{"compound": "an N vacancy near the interface of pseudomorphic Al0.5Ga0.5N on GaN(0001)", "system": "1.6 Å into the GaN from interface 1, the Ga face, (0001), of GaN against Al0.5Ga0.5N, at a site bonded to 4 Ga", "method": "DFT-HSE06", "remark": "one site in one model; this method missed its lab check", "transition level above valence band of Al0.5Ga0.5N (+1/0) [eV]": 3.49, "transition level below conduction band of Al0.5Ga0.5N (+1/0) [eV]": 0.66, "transition level above valence band of GaN (0/-1) [eV]": 3.17, "transition level below conduction band of GaN (0/-1) [eV]": 0.04, "transition level above valence band of Al0.5Ga0.5N (0/-1) [eV]": 3.56, "transition level below conduction band of Al0.5Ga0.5N (0/-1) [eV]": 0.59}